Computed values

| Compound | Space group | System | Functional | Remark | Result |
|---|---|---|---|---|---|
| monoclinic HfO2 | P2_1/c, monoclinic | (C_{O}–Sn_{Hf}) defect complex, O site, CN = 3 (Hf), d_avg = 2.08 Å, M = 1 μB (q = +1), 2 μB (q = 0) | DD-r2SCAN | one charge is never the lowest (negative U); the spin is unsure; one vibration describes it poorly; from an extrapolated curve; such values missed their lab check | Huang Rhys factor (charge 0, from the geometry of charge +1) 120 |
| α-quartz SiO2 | P3221 | C on Si's site next to a vacancy of O, net spin 0 μB at charge -2 and 1 μB at charge -3, in a metastable form at charge -2 | HISS | it has rearranged away from the named sites; an unsure charge correction; one vibration describes it poorly; from an extrapolated curve; such values missed their lab check | Huang Rhys factor (charge -3, from the geometry of charge -2) 210 |